Calculated properties

| crystal | system | method | remark | result |
|---|---|---|---|---|
| single gas-phase pair of neutral Li and Os atoms | lowest state found, referenced to the free atoms | scalar-relativistic LDA | not checked against measurements | energy relative to the separated atoms at R = 0.125 Å 9472.8 eV; energy relative to the separated atoms at R = 0.15 Å 6738.6 eV; energy relative to the separated atoms at R = 0.2 Å 3717.6 eV; energy relative to the separated atoms at R = 0.25 Å 2259.2 eV; energy relative to the separated atoms at R = 0.3 Å 1476.7 eV; energy relative to the separated atoms at R = 0.35 Å 1009.0 eV |
| hydroxylated wurtzite ZnO(0001), with 5.6 bridging OH per nm² | O atom (bonded to Mo) of intact adsorbed MoO2Cl2, coverage 0.92 per nm² | PBEsol ΔSCF on r²SCAN+rVV10 geometries | its lab check passed, but had no case like this; the slab has an unscreened polarization field; partly dissociated, with a bond stretched by over 18%; the slab's own field lowers the top's lines by roughly 0.2 eV against the substrate's; a bond of the surface opens; less sure, as electrons probably drifted into a level that the hole pulls down | binding energy Eb of the oxygen 1s level with respect to the vacuum level of the surface without adsorbates (calibrated to one measured line) 534.31 eV; O 1s core-level shift with respect to the substrate line 0.78 eV |
| single gas-phase pair of neutral Cu and Ge atoms | lowest state found, referenced to the free atoms | scalar-relativistic LDA | not checked against measurements | energy relative to the separated atoms at R = 0.25 Å 9524.3 eV; energy relative to the separated atoms at R = 0.3 Å 6242.8 eV; energy relative to the separated atoms at R = 0.35 Å 4184.6 eV; energy relative to the separated atoms at R = 0.4 Å 2826.0 eV; energy relative to the separated atoms at R = 0.45 Å 1978.6 eV; energy relative to the separated atoms at R = 0.5 Å 1434.8 eV |
| clean Cu(100) | ordered monolayer of the thiol C12H23F3S (R-SH → RS* + ½ H2, R = 12,12,12-trifluorododecyl) | r²SCAN+rVV10 on rev-vdW-DF2 geometries | not checked against measurements; without the metal adatoms that real thiolates bind; a small difference, which magnifies errors | grafting energy per additional molecule between grafting densities of 3.16 and 3.94 nm⁻² (negative = favourable) -3.0 eV; grafting energy per additional molecule between grafting densities of 3.94 and 4.51 nm⁻² (negative = favourable) -2.1 eV |
| hexafluorobutadiene adsorbed on bare Ge(100), with buckled dimers (p(2×2)) | molecular adsorption, coverage 0.78 nm⁻² | RPBE-D3//r²SCAN+rVV10 | the same calculation in r2SCAN+rVV10 missed its lab check | electronic adsorption energy ΔE_ads, exothermic negative -1.46 eV |
| Ta at the Σ3 (112)[1-10] symmetric tilt grain boundary (coherent twin) in bcc Mo | substituted for Mo, areal solute concentration 1.37 atoms/nm² | r²SCAN + Landauer transport | this method missed its lab check on pure metals' clean boundaries; the solute hardly binds there; the solute's site lies off the boundary plane; may not be converged | solute-induced increase in specific grain boundary resistance 0.035 fΩ m²; resistance–area product (RA) 0.695 fΩ m²; average reflection probability R 45.5 %; area-normalised Landauer conductance, G/A 0.6542 ×10¹⁵ S/m² |
| aqueous conversion of [Cu(NH2OH)(H2O)5]²⁺ (octahedral, doublet, ligand bound by 1 amine N, protonated at O on N) to [Cu(NH2OH)(H2O)4]²⁺ (square pyramidal, doublet, ligand bound by 1 amine N, protonated at O on N) | balanced by liquid water; ligand, in any protonation state: hydroxylamine | LC-ωPBE-D3(BJ)/SMD//B3LYP-D4 with no outer waters | not checked against measurements | Gibbs energy change under standard-state conditions at 25 °C 3.1 kJ mol⁻¹ |
| amorphous HfO2 with 6.7×10¹⁴ OH/cm² | reaction O-H* + HfCp(NMe2)3 → O-Hf(C5H5)(NMe2)2* + HNMe2 (HfCp(NMe2)3 = (cyclopentadienyl)tris(dimethylamido)hafnium) at a full inhibitor layer of butyltrihydroxysilane (bound by Si(nBu)(OH)3 + OH* → SiC4H11O3* + H2O; 4.2 per nm²), slab cell with a surface area of 1.19 nm² | HSE06-D3(BJ)//r²SCAN+rVV10 | not checked against measurements; from a constrained structure, not a true saddle; one patch of a glass that a learned potential made; the reference layer relaxed to a lower form | ΔETS (vs. separated reactants) 6.41 eV; ΔE‡ (from the adsorbed state) 7.17 eV; inhibitor-induced shift in transition-state energy (inhibited minus uninhibited surface, each at its best site) 8.16 eV |
| Mo(NtBu)2(NMe2)2 adsorbed on TiN(111), with a full layer of NH in the places of the next N | molecular adsorption, coverage 0.68 nm⁻² | r²SCAN+rVV10 | an idealized termination | smallest interatomic distance between non-bonded adsorbate H and surface H atoms 2.04 Å |
| β-gallium oxide | Tc-for-Ga substitution, 6-coordinate Ga site, mean Ga–O bond length 2.00 Å, spin-only moments 2 μB (charge +2) and 3 μB (charge +1) | hybrid DFT (HSE06) | - | E(2+/+) - E_VBM 0.86 eV; E_CBM - E(2+/+) 3.34 eV |
| gas-phase reaction HfCl3(NEtMe) → HfCl3(NHMe) + C2H4 | - | r²SCAN-D4//PBE0-D3(BJ) | not checked against measurements | one-step activation enthalpy at 298 K 307.4 kJ mol⁻¹ |
| gaseous HfCl3(dmp)⁺ | doublet, cation of: trichloro(3-dimethylaminopropyl)hafnium | ωB97X-D3(BJ) | - | Hf Hirshfeld charge 0.67 e; least positive chlorine partial atomic charge (Hirshfeld) -0.13 e; most positive Cl net atomic charge by Hirshfeld partitioning -0.12 e; Hirshfeld charge on the 3-dimethylaminopropyl ligand 0.68 e; Hf Hirshfeld spin population 0.11; lowest Hirshfeld spin population (Nα − Nβ) on one Cl atom 0.00 |